First-principles data

Within r2SCAN, tetragonal DyAsO4 (space group I4_1/amd) (temp. 300 K) is found to have a force from third-order IFCs as % of that from second-order IFCs at classical thermal displacements of 14, a percentage contribution of four-phonon processes to the scattering of heat-carrying phonons of 5 and a percentage of κ_lat carried by phonon coherences of 3.

Within r2SCAN+rVV10, monoclinic PSe (space group C2/m) (temp. 600 K) is found to have a force from third-order IFCs as % of that from second-order IFCs at classical thermal displacements of 22, a percentage contribution of four-phonon processes to the scattering of heat-carrying phonons of 37 and a percentage of κ_lat carried by phonon coherences of 4.

trigonal Ba3ZrSn2O9 (space group P-3m1) (temp. 300 K) was studied in r2SCAN, where its force from third-order IFCs as % of that from second-order IFCs at classical thermal displacements equals 14, its percentage contribution of four-phonon processes to the scattering of heat-carrying phonons equals 11 and its percentage of κ_lat carried by phonon coherences equals 8.

Within r2SCAN, beta-Na2S2 (space group P6_3/mmc) (temp. 300 K) is found to have a force from third-order IFCs as % of that from second-order IFCs at classical thermal displacements of 27, a percentage contribution of four-phonon processes to the scattering of heat-carrying phonons of 16 and a percentage of κ_lat carried by phonon coherences of 11.

Within r2SCAN+rVV10, trigonal Rb2ZrAs2S6 (space group P-3) (temp. 300 K) is found to have a force from third-order IFCs as % of that from second-order IFCs at classical thermal displacements of 20, a percentage contribution of four-phonon processes to the scattering of heat-carrying phonons of 17 and a percentage of κ_lat carried by phonon coherences of 19.

Within r2SCAN, purple plague (AuAl2) (space group Fm-3m) (at 600 K) is found to have a force from third-order IFCs as % of that from second-order IFCs at classical thermal displacements of 28, a percentage contribution of four-phonon processes to the scattering of heat-carrying phonons of 26 and a percentage of κ_lat carried by phonon coherences of 2.

tetragonal CsKCa2Sb2 (space group P4mm) (temp. 300 K) was studied in r2SCAN+rVV10, where its force from third-order IFCs as % of that from second-order IFCs at classical thermal displacements equals 21, its percentage contribution of four-phonon processes to the scattering of heat-carrying phonons equals 15 and its percentage of κ_lat carried by phonon coherences equals 7.

Ba4Ir2O9 (space group P-3m1) (at 300 K) was studied in r2SCAN, where its force from third-order IFCs as % of that from second-order IFCs at classical thermal displacements equals 16, its percentage contribution of four-phonon processes to the scattering of heat-carrying phonons equals 10 and its percentage of κ_lat carried by phonon coherences equals 15.

Within r2SCAN, L21 Ru2TiGe (temp. 600 K) is found to have a force from third-order IFCs as % of that from second-order IFCs at classical thermal displacements of 15, a percentage contribution of four-phonon processes to the scattering of heat-carrying phonons of 18 and a percentage of κ_lat carried by phonon coherences of 1.

BaCaZnAs2 (space group Cmc21) (at 600 K) was studied in r2SCAN+rVV10, where its force from third-order IFCs as % of that from second-order IFCs at classical thermal displacements equals 26, its percentage contribution of four-phonon processes to the scattering of heat-carrying phonons equals 11 and its percentage of κ_lat carried by phonon coherences equals 14.

Within r2SCAN, orthorhombic SrAlB3O7 (space group Cmme) (temp. 300 K) is found to have a force from third-order IFCs as % of that from second-order IFCs at classical thermal displacements of 10, a percentage contribution of four-phonon processes to the scattering of heat-carrying phonons of 5 and a percentage of κ_lat carried by phonon coherences of 5.

rhombohedral Ca2MnWO6 (space group R3) (temp. 600 K) was studied in r2SCAN+U, where its force from third-order IFCs as % of that from second-order IFCs at classical thermal displacements equals 23, its percentage contribution of four-phonon processes to the scattering of heat-carrying phonons equals 10 and its percentage of κ_lat carried by phonon coherences equals 31.

Within r2SCAN, monoclinic Y2OS2 (space group P2_1/c) (temp. 300 K) is found to have a force from third-order IFCs as % of that from second-order IFCs at classical thermal displacements of 15, a percentage contribution of four-phonon processes to the scattering of heat-carrying phonons of 4 and a percentage of κ_lat carried by phonon coherences of 8.

Hf2ZrNi4Bi2Sb2 (space group I-42m) (at 600 K) was studied in r2SCAN, where its force from third-order IFCs as % of that from second-order IFCs at classical thermal displacements equals 19, its percentage contribution of four-phonon processes to the scattering of heat-carrying phonons equals 5 and its percentage of κ_lat carried by phonon coherences equals 5.

Within r2SCAN+U, Mn(SeO3)2 (space group P21/c) (at 600 K) is found to have a force from third-order IFCs as % of that from second-order IFCs at classical thermal displacements of 20, a percentage contribution of four-phonon processes to the scattering of heat-carrying phonons of 13 and a percentage of κ_lat carried by phonon coherences of 8.

orthorhombic In2SnTeO8 (space group Cmmm) (temp. 300 K) was studied in r2SCAN, where its force from third-order IFCs as % of that from second-order IFCs at classical thermal displacements equals 14, its percentage contribution of four-phonon processes to the scattering of heat-carrying phonons equals 8 and its percentage of κ_lat carried by phonon coherences equals 2.

Within r2SCAN+U, cubic Ba2TaWO6 (space group Fm-3m) (temp. 600 K) is found to have a force from third-order IFCs as % of that from second-order IFCs at classical thermal displacements of 21, a percentage contribution of four-phonon processes to the scattering of heat-carrying phonons of 13 and a percentage of κ_lat carried by phonon coherences of 9.

Within r2SCAN, monoclinic Sr9Cu2Zn4O14 (space group C2/m) (temp. 300 K) is found to have a force from third-order IFCs as % of that from second-order IFCs at classical thermal displacements of 20, a percentage contribution of four-phonon processes to the scattering of heat-carrying phonons of 6 and a percentage of κ_lat carried by phonon coherences of 14.

X1 phase Y2SiO5 (temp. 300 K) was studied in r2SCAN, where its force from third-order IFCs as % of that from second-order IFCs at classical thermal displacements equals 13, its percentage contribution of four-phonon processes to the scattering of heat-carrying phonons equals 9 and its percentage of κ_lat carried by phonon coherences equals 24.

Within r2SCAN+U, cubic CoSc2O4 (space group Fd-3m) (temp. 300 K) is found to have a force from third-order IFCs as % of that from second-order IFCs at classical thermal displacements of 16, a percentage contribution of four-phonon processes to the scattering of heat-carrying phonons of 4 and a percentage of κ_lat carried by phonon coherences of 3.

tetragonal CrRhGeO6 (space group P4_2nm) (temp. 300 K) was studied in r2SCAN+U, where its force from third-order IFCs as % of that from second-order IFCs at classical thermal displacements equals 12, its percentage contribution of four-phonon processes to the scattering of heat-carrying phonons equals 2 and its percentage of κ_lat carried by phonon coherences equals 1.

Within r2SCAN, orthorhombic DyAsSe (space group Pnma) (temp. 600 K) is found to have a force from third-order IFCs as % of that from second-order IFCs at classical thermal displacements of 24, a percentage contribution of four-phonon processes to the scattering of heat-carrying phonons of 14 and a percentage of κ_lat carried by phonon coherences of 6.

MgGaON (space group Pca21) (at 600 K) was studied in r2SCAN, where its force from third-order IFCs as % of that from second-order IFCs at classical thermal displacements equals 23, its percentage contribution of four-phonon processes to the scattering of heat-carrying phonons equals 7 and its percentage of κ_lat carried by phonon coherences equals 2.

LiSrBi (space group Pnma) (at 600 K) was studied in r2SCAN+rVV10, where its force from third-order IFCs as % of that from second-order IFCs at classical thermal displacements equals 27, its percentage contribution of four-phonon processes to the scattering of heat-carrying phonons equals 25 and its percentage of κ_lat carried by phonon coherences equals 7.